Computed values

r2SCAN+rVV10 predicts that zinc blende AlN with Ca on 8.33% of the cation sites and Ge on 8.33% of the cation sites (stress-free, one quasi-random Al40Ca4Ge4N48 cell) has a CN_eff(N) of 3.8 and a mean bond length at N sites of 1.900 angstrom.
r2SCAN meta-GGA gives a free-standing 1.1 nm thick (100) film of CoSi (space group P213) (20 atomic layers, both faces Co/Si-terminated and cut 0.87 Å above the next Co/Si layer, with 5.2 H atoms/nm² adsorbed in an ordered layer on the top face, 300 K, current along the more conductive in-plane <100> axis) (remark: not checked against measurements; magnetic here, unlike the bulk, perhaps spuriously; functionals differ widely on its moments) a ballistic Landauer conductance per unit width at μ − EF = -0.2 eV of 3.80 G₀/nm, a ballistic Landauer conductance per unit width at μ − EF = -0.1 eV of 3.18 G₀/nm, a ballistic Landauer conductance per unit width at μ − EF = +0.1 eV of 3.23 G₀/nm and a ballistic Landauer conductance per unit width at μ − EF = +0.2 eV of 3.51 G₀/nm.
ωB97M-V//ωB97X-D3(BJ) gives gaseous PI2 (name: phosphorus diiodide) (remark: not checked against measurements) a vertical IE of 8.18 eV, an adiabatic ionisation energy of 8.12 eV, an EA (vertical) of 1.94 eV, an electron affinity E(optimized neutral) − E(optimized anion) of 2.12 eV and a vertical detachment energy of the anion of 2.15 eV.
r2SCAN meta-GGA gives a single N-for-O substitution in a low-density model of amorphous InGaZnO4 at 5.24 g/cm³ (in place of an O atom that had two Ga neighbors at 1.86 and 1.88 Å and one Zn neighbor at 2.04 Å) (remark: a learned potential made the glass; not checked against measurements, and a related check on crystals missed; a single hole may be bound too weakly; one site in one model) a U_eff of 0.85 eV.
PBE0-D3(BJ)/SMD//B3LYP-D4 with 12 explicit outer waters predicts that the aqueous half-reaction [WO(OH)(H2O)4]²⁺ + H⁺ + e⁻ ⇌ [W(OH)2(H2O)4]²⁺ (remark: the method's mean absolute error on like measurements is 0.19 V) has a standard reduction potential vs. SHE of -0.59 V.
rev-vdW-DF2//r2SCAN+rVV10 gives trimethylaluminium adsorbed on amorphous SiO2 with 4.1×10¹⁴ OH/cm² (1.45 nm² periodic slab model) (remark: not checked against measurements; one patch of a glass that a learned potential made; the slab has a lower form) an adsorption energy of the intact molecule, negative when bound of -0.95 eV.
r2SCAN on r2SCAN+rVV10 geometries gives the reaction Si-O + HCl → Si-Cl + H-O of one molecule with one Si-O bond in Si22C22O33H66 model of organosilicate glass (SiCOH) with a methyl-to-silicon ratio of 1 (mean from a sample of 3 typical bonds) (remark: the same calculation in r2SCAN+rVV10 missed its lab check on reaction energies; the glass is a bond-switching model) a net reaction energy E_rxn (reference: molecule in vacuum and empty glass matrix, negative values favorable) of 0.51 eV.
RPBE on rescaled r2SCAN geometries predicts that a phosphorus interstitial in cubic Al3Sc (space group Pm-3m, no. 221) (most stable site, P next to 5 Al and 4 Sc, host Al displaced off the lattice sites, P taken from P2 gas) (remark: not checked against measurements) has a solution energy without ZPE correction of 1.15 eV and an E_sol incl. r2SCAN ZPE of 1.18 eV.
RPBE//rev-vdW-DF2 gives the decomposition of chemisorbed or physisorbed CH3N(CH2)CH2CH2N(CH3)CH3 to surface-bound CH3N(CH)CH2CH2N(CH3)CH3 and H on Al/Co-terminated CoAl(110) (remark: not checked against measurements) a ΔE of reaction with adsorbates at infinite separation of -0.61 eV.
scalar-relativistic r2SCAN gives a neutral Mn atom interacting with a neutral I atom in vacuum (state: lowest found, ratio: interaction energy / unscreened nuclear repulsion energy) (remark: not checked against measurements) a screening function at an interatomic distance of 0.3 Å of 0.131, a screening function at an interatomic distance of 0.35 Å of 0.103, a screening function at an interatomic distance of 0.4 Å of 0.0828, a screening function at an interatomic distance of 0.45 Å of 0.0673, a screening function at an interatomic distance of 0.5 Å of 0.0541 and a screening function at an interatomic distance of 0.6 Å of 0.0349.
DFT (PBEsol) gives the band of the symmetric Mo-O stretch of O bonded to Mo (one mode per cell) at the reacting site after the step Ge-H* + MoO2Cl2 → Ge-MoO2Cl* + HCl on dimerized Ge(100) slab (2×1 reconstruction, one terminal H per dimer atom) (slab model with a cell area of 1.3 nm²) (remark: the product may have lower forms) a harmonic vibrational frequency of 996 cm^-1.
a collision-limit estimate on ωB97M(2)//PBE0-D3(BJ) predicts that the gas-phase reaction Mg(tBu)Cl → MgCl + tBu (remark: not checked against measurements) has a log10 of the upper-bound first-order rate constant (s⁻¹) in the high-pressure limit at 200 °C of -2.9, a log10 of the upper-bound first-order rate constant (s⁻¹) in the high-pressure limit at 300 °C of 0.9 and a log10 of the upper-bound first-order rate constant (s⁻¹) in the high-pressure limit at 400 °C of 3.6.
RPBE on rescaled PBEsol geometries gives the solute Al on the (0001) surface of Ru (space group P63/mmc) (unreconstructed, with the A step (close-packed, with a square microfacet), on the vicinal (01-19) surface with terraces 10.5 Å wide on average, between A and B steps in turn, one Al per 8.1 Å of step) (remark: not checked against measurements) a step binding energy (most stable step site vs. most stable terrace site, positive if the step is favored) of 0.07 eV, a change in step formation energy per unit length when Al moves from a terrace site to a step site of -9 meV/Å, a dilute-limit Boltzmann estimate of log10(best step site occupancy/best terrace site occupancy) at 25 °C of 1.2, a dilute-limit Boltzmann estimate of log10(best step site occupancy/best terrace site occupancy) at 200 °C of 0.8 and a dilute-limit Boltzmann estimate of log10(best step site occupancy/best terrace site occupancy) at 400 °C of 0.5.
rev-vdW-DF2 predicts that Al(C2H5)3* + RhCl(CO)2* -> Al(C2H5)3Cl* + Rh(CO)2* on Al/Rh-terminated RhAl (110) (remark: this method missed its lab check; a lower path, on which other bonds change too, may exist) has an Ea relative to separately adsorbed reactants of 0.37 eV.
r2SCAN ΔSCF on r2SCAN+rVV10 geometries predicts that a C atom (bonded to H and 2 C; one of 3 alike) of intact adsorbed benzene on adsorbate-free Co(0001) (areal coverage of 1.19 per square nanometer) (remark: not checked against measurements) has a core-level C 1s binding-energy shift (relative to C bonded to H and 2 C in gaseous C6H6, after adding the adsorbate-free surface's work function) of -0.65 eV, an initial-state part of the C 1s shift (relative to C bonded to H and 2 C in gaseous C6H6, after adding the adsorbate-free surface's work function) of 2.38 eV and a final-state (screening) part of the C 1s shift (relative to C bonded to H and 2 C in gaseous C6H6, after adding the adsorbate-free surface's work function) of -3.03 eV.
LAK on r2SCAN geometries predicts that an O atom (bonded to 1 In and 2 Zn; 3.86 Å from the defect) at an O vacancy holding two H (charge 0; as two H on metals; the missing O was bonded to 3 In; nearest metals In at 2.0 Å, In at 2.4 Å, In at 2.5 Å, In at 2.6 Å and In at 3.1 Å) in amorphous In-Ga-Zn oxide (In:Ga:Zn = 5:1:6) (remark: such values missed their lab check; a learned potential made the glass; includes a lasting rearrangement of the glass) has a ¹⁷O C_Q of -2.88 MHz.
HISS gives interstitial fluorine in amorphous indium gallium zinc oxide (In:Ga:Zn = 4:1:1) (fluoride site at q = -1, bond lengths F–Zn 2.01 and 2.15 Å, F–In 2.26 Å, EF at the CBM, relative to ½F2) (remark: a learned potential made the glass; not checked against measurements; one site in one model) a ΔEf (charge -1) of -3.69 eV.
HISS gives a threefold-coordinated Si atom with one dangling bond and three C neighbours, near the interface between SiO2 and the polar (0001) and (000-1) faces of 4H-SiC (model no. 3) (0.6 Å into the 4H-SiC from interface 1, the Si face, (0001), of 4H-SiC against SiO2, total charge +1, reaction: Si-H + H in a bond of the channel → bare Si + H2) (remark: one path at one site in one model; the same calculation in HSE06 missed its lab check) a forward activation energy of 1.28 eV, an activation energy of the reverse reaction of 1.12 eV and an EFS − EIS of 0.16 eV.
binary-encounter-Bethe (BEB) theory on Hartree-Fock orbitals with an ωB97M-V threshold predicts that gaseous Ni(N2) (name: (dinitrogen)nickel) (remark: not checked against measurements; its ionization threshold is unsure; Hartree-Fock's electronic state may differ from DFT's) has an electron-impact ionization rate constant (Maxwellian EEDF, Te = 2 eV) of 6e-16 m³/s, an electron-impact ionization rate constant (Maxwellian EEDF, Te = 3 eV) of 2.7e-15 m³/s, an electron-impact ionization rate constant (Maxwellian EEDF, Te = 5 eV) of 1.1e-14 m³/s and an electron-impact ionization rate constant (Maxwellian EEDF, Te = 10 eV) of 4.2e-14 m³/s.
harmonic transition-state theory on RPBE//rev-vdW-DF2 predicts that NH(a) → H(a) + N(a) on the Mo(110) surface with a preadsorbed NH layer of areal density 12.5 nm⁻² (periodic surface cell of 1.12 square nanometres) has a base-10 logarithm of the per-site reverse rate constant in s⁻¹ at 300 °C and unit coverages of 0.7.
DFT (PBEsol) gives C_O in a stack of (001)-oriented m-HfO2 between (001)-oriented TaN electrodes (2.2 Å from the outermost atomic plane of the electrode at interface 1, coordinated by 2 Hf and 1 Ta, 7.5×10¹³ cm⁻²) (remark: one site in one model) a number of electrons donated to the metal gate by the defect, Bader partitioning of -0.55 and a net atomic charge of C from Bader analysis of -1.77 e.
DFT (PBEsol) predicts that Al randomly substituted for W in tetragonal W2N (space group I41/amd, no. 141) (3.1 defects per 100 lattice sites, i.e. 5% of the W sublattice) has a DOS at EF of 0.50 states/(eV atom).
RPBE on r2SCAN geometries predicts that a single interstitial Mo atom in a-Ti42Si8N50 (initially placed in the largest voids and relaxed, averaged over sites) (remark: not checked against measurements; a learned potential made the glass) has an E_sol vs. bulk Mo of 0.93 eV.
r2SCAN+rVV10 with HSE06 band edges gives C on S's site in wurtzite CdS (space group P63mc) a (+3/+2) triple donor level above the valence band of 0.39 eV, a (+3/+2) triple donor level below the conduction band of 1.84 eV, a (+2/0) transition level above the valence band of 0.62 eV, a (+2/0) transition level below the conduction band of 1.60 eV, a (0/−1) acceptor level above the valence band of 1.15 eV and a (0/−1) acceptor level below the conduction band of 1.08 eV.